{"compound": "PbHgRb2", "space_group": "#63", "method": "r²SCAN", "m_h* (∥ a) [mₑ]": 0.55, "c-axis hole effective mass [mₑ]": 1.0, "effective mass of holes in the b direction [mₑ]": 2.8}
{"compound": "Ta5Mo4Mn", "space_group": "P4/mmm", "method": "r²SCAN", "heat of formation [eV per atom]": -0.16}
{"compound": "PaNaGeO5", "space_group": "#15", "method": "r²SCAN", "germanium electric field gradient (V_zz) [×10²¹ V/m²]": -2.09, "η of the EFG at Ge": 0.72, "abs(C_Q) for Ge [MHz]": 9.93, "highest zero-field quadrupole resonance frequency of the Ge nuclei [MHz]": 1.58}
{"compound": "PbTl2Rb2Br6", "space_group": "#12", "method": "r²SCAN+rVV10", "heat of formation [eV per atom]": -1.32}
{"compound": "WV4S8", "space_group": "#194", "method": "r²SCAN", "magnitude of the spin contribution to the tungsten magnetic moment in the presence of SOC [μ_B]": 0.95, "spin contribution to the total magnetic moment with SOC [μB per formula unit]": 1.97}
{"compound": "Zn4Pt", "space_group": "#87", "method": "r²SCAN", "heat of formation [eV per atom]": -0.35}
{"compound": "ordered Hf0.5Zr0.5Zn2", "space_group": "#216", "method": "r²SCAN", "cell volume per atom [A^3/atom]": 16.4}
{"compound": "double perovskite FeCoLa2O6", "space_group": "#148", "method": "r²SCAN+U", "saturation magnetization [T]": 0.50}
{"compound": "NpNaP2O7", "space_group": "#5", "method": "r²SCAN+U", "magnitude of the spin contribution to the neptunium magnetic moment in the presence of SOC [μ_B]": 3.33, "spin contribution to the total magnetic moment with SOC [μB per formula unit]": 3.89}
{"compound": "CaIn2Se4", "space_group": "Cmcm", "method": "r²SCAN+rVV10 shifted to the HSE06 gap", "index of refraction for a-polarized light (589 nm)": 3.05, "b-axis refractive index at 589 nm": 3.30, "index of refraction along c at a wavelength of 589 nm": 3.55}
{"compound": "SrMoO3(HAsO4)·H2O", "space_group": "#15", "method": "r²SCAN", "abs(C_Q) for Mo [MHz]": 5.48, "highest zero-field quadrupole resonance frequency of the Mo nuclei [MHz]": 1.52, "arsenic electric field gradient (V_zz) [×10²¹ V/m²]": 11.6, "η of the EFG at As": 0.37, "abs(C_Q) for As [MHz]": 87.5, "highest zero-field quadrupole resonance frequency of the As nuclei [MHz]": 44.8}
{"compound": "Zr3Gd4O12", "space_group": "#2", "method": "r²SCAN", "bulk-to-shear modulus ratio": 2.25, "speed of sound (longitudinal) [km/s]": 6.12, "v_t [km/s]": 3.23, "average acoustic velocity [km/s]": 3.61, "Debye characteristic temperature [K]": 451, "minimum lattice thermal conductivity κ_min [W/m-K]": 1.2}